First-principles data

## orthorhombic Fe5MnB3 [Cmcm, no. 63]
r²SCAN results
remark: the magnetic order is undecided
net spin moment: 1.6 Bohr magnetons per atom

## monoclinic AlCuYP [P21/m, no. 11]
r2SCAN+rVV10 results
mean atomic volume: 18 Å3/atom

## triclinic Al3Ni2Cu3S8 [P1, no. 1]
r²SCAN results
bulk modulus B: 84 GPa

## trigonal ordered GaSb0.5As1.5 [P3m1, no. 156]
r2SCAN+rVV10 results
ρ_calc: 5.69 g/cm³
energy above the lowest-energy combination of other phases: 49 meV atom⁻¹
atomization energy per atom: 3.26 eV per atom
DOS at the Fermi level: 0.06 per eV per atom

## triclinic Ba(VO)2(PO4)2·4H2O [P-1, no. 2]
r2SCAN+U results
remark: the magnetic order is undecided
net spin moment: 0.1 Bohr magnetons per atom

## MgBO2F [Pbca], gap: G0W0, wavelength: 150, thickness: 500
r2SCAN with independent particles and G0W0's gap, at long wavelengths results
n(0) (IPA): 1.52
static birefringence Δn (IPA): 0.014

## Ag2HfSiO5 [Pm]
r²SCAN results
computed band-gap energy: 0.4 eV

## trigonal TiCrSe2 [P-3m1, no. 164]
r²SCAN results
formation energy per atom: -1.0 eV per atom

## triclinic Y2SbO5 [P-1, no. 2]
r2SCAN+rVV10 results
computed band-gap energy: 2.7 eV

## triclinic Sn4Sc3B [P-1, no. 2]
r²SCAN results
formation energy per atom: -0.5 eV per atom

## Cr2GeO5 [P41]
r2SCAN+U results
mean atomic volume: 10 Å3/atom

## Ba3YWAs5 [P-62m]
r²SCAN results
ρ_calc: 5.91 g/cm³
energy above the lowest-energy combination of other phases: 230 meV atom⁻¹
atomization energy per atom: 4.23 eV per atom

## trigonal Al3YSe6 [P-31m, no. 162]
r2SCAN+rVV10 results
net spin moment: 0.0 Bohr magnetons per atom

## hexagonal Fe3Mn3Si2P [P-62m, no. 189]
r²SCAN results
maximum on-site magnetic moment: 3.13 Bohr magnetons
spontaneous magnetization: 1.54 T
magnitude of the spin polarization at the Fermi level: 54 %
E(lowest non-FM order) − E(FM): 106 meV per magnetic atom

## monoclinic Ga5Ge3 [Pm, no. 6]
r²SCAN results
mean atomic volume: 21 Å3/atom

## Mg2CoSe3 [Pmn21]
r2SCAN+rVV10 results
formation energy per atom: -1.1 eV per atom